Computed values

r²SCAN+rVV10 gives the band of the bend of OH bonded to Al and In (the higher in wavenumber of 2 such; one mode per cell) at the reacting site after the step O-H* + AlMe3 → O-AlMe2* + CH4 on amorphous InGaZnO4 with 6.9 OH/nm² (cell area 1.2 nm²) (remark: one small patch, and a learned potential made the glass; the product may have lower forms) a relative contribution of the named vibration to the band of 69 %.
harmonic transition-state theory on r²SCAN+rVV10//rev-vdW-DF2 gives the SiH3SiH2SiH2* → SiH3SiH2* + SiH2* step on the ScSi(010) slab with Sc and Si in its terminating layer (bulk axis order c < a < b) (remark: the same calculation in rev-vdW-DF2 missed its lab check on barriers) a log10 kb (s⁻¹ per site, unit coverages) at 300 °C of 2.5.
DD-RSH-CAM gives the K_{In} defect in cubic InAl3As4 (space group P-43m, #215) (ordered alloy) a ZPL energy for electron capture by the -1 charge state of 1.01 eV, a structural relaxation energy after a defect of charge -1 captures an electron of 0.18 eV, a mean phonon energy Eph for capture of an electron by the -1 charge state of 35 meV, a HR factor S, lower limit (e⁻ capture, charge state -1) of 5.1, a classical barrier for nonradiative electron capture in the -1 charge state of 1.00 eV and a PL band maximum ħω_max for radiative capture of a CBM electron in charge state -1 of 0.84 eV.
HSE06 gives Mg on Al's site next to Mg on Al's site in θ-Al2O3 (space group C2/m) (charge 0, spin 1, on the Al site with 6 O at a mean 1.93 Å and the Al site with 6 O at a mean 1.93 Å, about Ci symmetry, nucleus: O with 2 Al at 1.82 to 1.96 Å and 1 Mg at 2.13 Å, with the most spin, mean of 2 alike) a p contribution to the site's PAW-sphere spin magnetisation of 0.646 electrons.
RPBE on rescaled r²SCAN geometries predicts that phosphorus trapped by the nickel vacancy in cubic Ni3Al (space group Pm-3m, #221) (P adjacent to 8 Ni and 4 Al, including the cost of creating the Ni vacancy, relative to gas-phase P2 and pure nickel) (remark: not checked against measurements; run without spin, though r2SCAN would give the crystal moments) has a solution energy E_sol excluding zero-point energy of -1.56 eV and a zero-point-corrected dissolution energy (zero-point term from r²SCAN) of -1.54 eV.
PBEsol ΔSCF on r²SCAN+rVV10 geometries predicts that an N atom (in Cl3H2NW; bonded to 2 H and W) of the adsorbed product of the step O-WCl4* + NH3 → O-WCl3(NH2)* + HCl (earlier: WCl5 binds at O-H and loses Cl as HCl) on OH-terminated α-cristobalite SiO2(101) bearing 4.9 single Si–OH groups per square nanometer (at a coverage of 0.61/nm²) (remark: its lab check passed, but had no case like this; the product may have lower forms) has a N 1s binding energy (referenced to the vacuum level of the adsorbate-free surface, calibrated to one measured line) of 404.35 eV.
transition-state theory on PBEsol with r²SCAN+rVV10's prefactor predicts that a single Zr adatom at an A step (with a square microfacet) of Ir(111) (remark: the same calculation in r2SCAN+rVV10 missed its lab check on barriers) has an interlayer mass-transport rate per path, hopping mechanism, downward, at 25 °C of 0.013 s⁻¹, an interlayer mass-transport rate per path, hopping mechanism, downward, at 100 °C of 9.8 s⁻¹, an interlayer mass-transport rate per path, hopping mechanism, downward, at 250 °C of 18000 s⁻¹ and an interlayer mass-transport rate per path, hopping mechanism, downward, at 400 °C of 1.2e+06 s⁻¹.
r²SCAN+rVV10 gives the reaction Si-H + H2S → Si-SH + H2 of one molecule with one Si-H bond in a-SiC:H with 42 at.% H (modeled as Si40C44H60) (averaged over 3 representative bonds) (remark: barely checked against measurements; the glass is a bond-switching model; probably about 0.2 eV too low, to judge by coupled cluster on molecules) an energy of the activated complex relative to the free gas and the bare glass of 2.50 eV and a barrier height from the molecule's lowest-energy configuration adjacent to the bond of 2.33 eV.
RPBE gives C diffusion along the coincidence interface of Ir(111) with N-terminated WC-type TaN(0001) (commensurate 16:13 interface supercell, rotated 13.9°, TaN strained 2.7%/2.7%) (remark: the same calculation in r2SCAN missed its lab check; an idealized interface) an Arrhenius activation energy for diffusion along [-101], including any point-defect formation term of 1.56 eV, an Arrhenius activation energy for diffusion along [1-21], including any point-defect formation term of 1.56 eV, an activation energy difference relative to bulk diffusion, along the easiest direction of 0.07 eV and a difference between grain-boundary and bulk activation energies plus segregation energy (lowest-barrier direction) of -1.70 eV.
detailed balance with unit sticking on r²SCAN+rVV10//rev-vdW-DF2 gives HI surface species on a NiAl(100) slab with aluminum termination (remark: the same calculation in rev-vdW-DF2 missed its lab check on binding energies; some starts fell apart, so it may be short-lived) a log10 of the rate constant for desorption in s⁻¹ at 200 °C of 11.4, a log10 of the rate constant for desorption in s⁻¹ at 300 °C of 11.8 and a log10 of the rate constant for desorption in s⁻¹ at 400 °C of 12.1.
HSE06 on r²SCAN geometries gives an In atom (neighbours O at 2.09, 2.11, 2.11 and 2.14 Å; H at 1.99 Å; nearest metal In at 3.14 Å; 1.99 Å from the defect) at an O vacancy holding one H (charge 0; as H on metal; the missing O was bonded to 1 In and 2 Ga; nearest metals In at 2.1 Å, Ga at 2.1 Å, Ga at 2.2 Å, Ga at 3.1 Å and In at 3.4 Å) in amorphous ternary oxide containing indium and gallium in a mole ratio of 1 to 1 (remark: not checked against measurements; a learned potential made the glass; this method's Ga and In couplings were 30 to 70% too small in two measured radicals; the isotropic part lacks core polarization; this form is never the stable one in HSE06) an isotropic part of the ¹¹⁵In hyperfine tensor of 92.0 MHz, an A_min(¹¹⁵In) (hyperfine principal value of smallest magnitude) of 85.0 MHz, a ¹¹⁵In hyperfine coupling tensor principal component (intermediate in magnitude) of 85.0 MHz and a largest-magnitude eigenvalue of the In-115 hyperfine matrix of 106 MHz.
PBEsol predicts that a single Al adatom on Rh(110) has an energy change on exchange with a surface atom of 0.048 eV.
binary-encounter-Bethe (BEB) theory on Hartree-Fock orbitals with an ωB97M-V threshold gives gaseous Ni(NH2) (name: amidonickel) (remark: not checked against measurements; Hartree-Fock's electronic state differs from DFT's, so it's rougher) an electron-impact TICS at 8 eV of 0.0945 Å², an electron-impact TICS at 10 eV of 0.533 Å², an electron-impact TICS at 12 eV of 1.13 Å² and an electron-impact TICS at 15 eV of 1.94 Å².
optB88-vdW//rev-vdW-DF2 gives the reaction Si2H6* → 2 SiH3* on Si-terminated tetragonal WSi2(112) precovered with 4.8 CH3 per nm² (surface cell area 1.24 nm²) (remark: the same calculation in rev-vdW-DF2 missed its lab check on clean surfaces' barriers; the barrier may be too high, as the path starts above the reactants' lowest state; the layer rearranges into a higher form than its reference, and a lower one may exist) an activation energy (Ea) relative to the adsorbed reactant state of 1.78 eV, a reverse activation barrier from the separately adsorbed products of 1.68 eV, a transition-state energy referenced to the vapour-phase reactant of 1.44 eV and an ETS(covered) − ETS(clean), both relative to the gas phase of 1.25 eV.
rev-vdW-DF2 gives NH2 adsorbed on Ru(0001) precovered with 1.3 hfac per nm² (1.59 nm² cell, hfac: hexafluoroacetylacetonate) (remark: this method missed its lab check on clean surfaces) a formation energy relative to NH3(g) and H2(g) of -0.80 eV.
a mean-field microkinetic model on r²SCAN+rVV10//rev-vdW-DF2 (worse than guessing on published processes) predicts that thermal ALD of TiSi2 on Si-terminated C54-TiSi2(111) from Ti(N(CH3)2)4, then SiHCl3, then H2 (doses: 10 Pa for 2 s then 100 Pa for 10 s then 100 Pa for 10 s, with 5 s purges) (remark: this model missed its lab check; growth from the precursor alone may be false; the model has no sink for the precursor's carbon, so any that stays limits growth; some by-products' volatility is assumed; saturation is unsure, as dense layers rebuild the surface; no growth of TiSi2, with solid SiC favoured; that may be false, as this functional puts deposition too far uphill; not yet steady) has a net Si gain per ALD cycle at a substrate temperature of 200 °C of 0.021 atoms/nm² and a net Ti gain per ALD cycle at a substrate temperature of 200 °C of 0.0098 atoms/nm².
BEEF-vdW on rev-vdW-DF2 geometries gives an ordered monolayer of the amine C12H27N (R-NH2 → RNH2*, R = dodecyl) on (111) face of bare gold (areal density 3.92 nm⁻², 2-molecule supercell) (remark: this kind of calculation missed its lab check; such changes were mostly too negative; without the herringbone reconstruction) a work function shift ΔΦ on coating of -2.42 eV.
HSE06-D3//r²SCAN+rVV10 gives WF6 on fluorinated bixbyite Y2O3(111) (9.3 F/nm²) (non-dissociative adsorption, θ = 0.52 nm⁻²) (remark: not checked against measurements; one of several forms of this termination) an electronic adsorption energy ΔE_ads, exothermic negative of -2.38 eV.
r²SCAN predicts that the Re_{Nb} defect in bcc Nb (remark: the same calculation in PBEsol missed its lab check) has a relaxation volume of -4.3 Å3, a formation energy sensitivity to equibiaxial tensile strain in the (110) plane, ∂E_form/∂ε of 22 meV/% and a formation energy change per unit tensile strain under [100] uniaxial stress of 14 meV/%.
r²SCAN gives an O atom (bonded to 2 In and 1 Ga; 3.89 Å from the defect) at an O vacancy (charge +2; the missing O was bonded to 2 In and 2 Ga; nearest metals Ga at 2.3 Å, In at 2.3 Å, Ga at 2.4 Å, In at 2.6 Å and Ga at 3.4 Å) in amorphous ternary oxide containing indium and gallium in a mole ratio of 3 to 1 (remark: such values missed their lab check; a learned potential made the glass; includes a lasting rearrangement of the glass) a ¹⁷O NMR quadrupolar coupling parameter C_Q of 5.08 MHz and an EFG asymmetry parameter η of 0.37.
LDA on r²SCAN+rVV10 geometries predicts that a Pca2_1 Hf0.5Zr0.5O2 (011) slab in vacuum (8 cation layers) (polar direction c, Hf/Zr/Hf/Zr plane sequence, each surface loses 3 O and gains as many NH per 37 Å² cell) (remark: not checked against measurements; it may have no barrier to the lower form; sensitive to the arrangement of H; only metastable) has a vacuum level difference between the polar faces (positive minus negative) of -0.56 eV.
DD-PBE0 on HSE06 geometries predicts that the Ir_{Hf} defect in monoclinic HfO2 (space group P2_1/c, #14) (charge 0, spin 1/2, about C1 symmetry, nucleus: Ir with 6 O at 1.94 to 2.13 Å, part of the defect and with the most spin) (remark: transition-metal guests' couplings missed their lab check; much of the isotropic part may be the PAW potential's error; the PAW potential made test molecules' isotropic parts too large; the orbital term is left out, and may be large; the isotropic part lacks core polarization) has an A_iso(¹⁹³Ir) of -62.2 MHz.
HSE06 gives an O vacancy with added NH near the interface of Al2O3 on Al0.25Ga0.75N(0001) (0.8 Å deep in a-Al2O3 on Ga-face Al0.25Ga0.75N (0001), interface 1) (remark: one site in one model; a metastable level; the glass itself may hold the carrier; this method missed its lab check) a (+1/0) charge transition level above the VBM of Al0.25Ga0.75N of 0.26 eV.
PBEsol on r²SCAN geometries gives Ti at an Ru site in a-Ru72B28 (avg. over sites) (remark: not checked against measurements; a learned potential made the glass) an E_sub with μ_Ti and μ_Ru set to the bulk elements of -1.63 eV.